AlCl₃ (aluminum chloride) in R3̄, 4.5 GPa / CHGNet 0.3.0+D3(BJ) (machine-learned potential) (remark: without LO-TO splitting) / highest Γ-point phonon frequency 424 cm-1
CsCl-type RhAl / PBEsol (remark: without LO-TO splitting) / highest Γ-point phonon frequency 289 cm-1
Cd3Hg3Se2Te2S2 in Cm / PBEsol / Hill-averaged shear modulus G_H 14.19 GPa / Hill-averaged Young's modulus 38.85 GPa / ω_max(Γ) of the simulation cell 271.4 cm-1 / enthalpy of mixing ΔH_mix from the Cm end members Cd₃Hg₃Se₂Te₄ and Cd₃Hg₃Se₂S₄ 10.95 meV per atom / ν_H 0.369 / longitudinal wave velocity of the polycrystalline aggregate 3.184 km/s
CaMg₂Au₂ intermetallic in I4/mmm / PBEsol / volume per atom 22 A^3/atom